Calculated properties

Formula, Space group, Functional, Refractive index at 589 nm (at 45° from c), Refractive index at 589 nm (at 54° from a), Refractive index at 589 nm (at 40° from b)
K1 Mg1 O8 S2, No. 2, r²SCAN shifted to the HSE06 gap, 0.00, 1.51, 1.57